Computed values

Ga₄Ni₂Ca₃(010) in C2/m, 8.6 Å thick film
functional: DFT-r2SCAN
specific surface energy: 1.07 J/m^2

Ga₃N₂P(101̄0) in P31m, 5.1 Å thick film
functional: GAM
remark: doubtful: it includes the strain energy of another functional's geometry
specific surface energy: 0.66 J/m^2

Mg3ZnO4 in Imm2, (100) surface, 5.2 Å film
functional: r2SCAN+D3(BJ)
specific surface energy: 1.52 J/m^2

Sr3ZnIn in Cmcm, (001) surface, 8.5 Å film
functional: DFT-HSE06
remark: doubtful: it includes the strain energy of another functional's geometry
specific surface energy: 0.51 J/m^2